Simulation summary

compound	symmetry	method	remark	E_mix (ref. IrSbSe and IrAsSe, both P213) [meV atom⁻¹]
rhombohedral Ir4SbAs3Se4	R3	SCAN	doubtful: it includes the strain energy of another functional's geometry	24.67
rhombohedral Ir4Sb3AsSe4	R3	SCAN	doubtful: it includes the strain energy of another functional's geometry	22.31